Calculated properties

MnPSe3 [R-3], (10-11) surface, ending in P over Se, from the bulk band edges
functional: r2SCAN+rVV10
electron affinity: 4.25 eV